DFT results

When Bi5InS2Se2Te5 in No. 8 is calculated with r²SCAN+D3(BJ), the cell volume per atom is 31.7 Å³/atom.

We ran r²SCAN+D3(BJ) on Zr3S5Te in P3m1 (at 1.5 GPa) and found that its cell parameter a is 3.689 Å, its c is 17.59 Å, its mass per unit volume is 4.499 g/cm3, its mean nearest-neighbor separation is 2.590 Å, its smallest first-neighbour distance of sulfur is 2.520 Å and its largest S–ligand distance in the first coordination shell is 2.569 Å.